Computed values

- O<sub>2</sub> on F-terminated monoclinic ZrO<sub>2</sub>(-111), 18.0 F per nm², molecular adsorption, coverage 0.75 nm⁻²: r²SCAN+rVV10 (remark: the surface is metastable, as it has a lower form) shortest adsorbate-surface O(ads)···Zr(surf) contact (non-bonded) 3.17 angstrom, largest O-O bond length change upon adsorption 0.000 angstrom